Simulation summary

PET-MAD-S 1.6 (machine-learned potential) gives Zn3Cd5Se6Te2 (R3m, rhombohedral) a formation energy per atom of -0.70 eV atom⁻¹.